First-principles data

compound & symmetry & theory & result \\
\hline
CdHgSTe & R3m & DFT-r2SCAN & average volume per atom 30.3 Å³/atom \\
Lu2AuZn & Pm & MACE-MPA-0 (machine-learned potential) & G$_{VRH}$ 15.26 GPa; aggregate Young's modulus Y (VRH) 42.67 GPa; Poisson's ratio ν$_H$ in the Hill approximation 0.398; longitudinal sound velocity v$_l$ (polycrystalline) 2.812 km/s; v$_t$ (polycrystal) 1.159 km/s; θ$_D$ from elastic constants 138.6 K \\
CdZn$_4$S$_5$ (cadmium zinc sulfide) & R3m & DFT-r2SCAN & m$_h$* (harmonic average over directions) 0.591 m0 \\
intermetallic TiNi$_2$Al & P4/mmm & DFT (LDA) & density of states N(E) averaged over approximately E$_F$ ± 0.2 eV 0.916 states/eV per atom; mean Fermi speed 3.078 10⁵ m/s \\